First-principles data

4H-SZn, initial symmetry P63mc
functional: MS2
total energy per atom referenced to the zinc-blende (B3) structure: 1.27 meV per atom

hexagonal SeZn in #194
functional: MACE-MPA-0 (machine-learned potential)
total energy per atom referenced to the zinc-blende (B3) structure: 318.1 meV per atom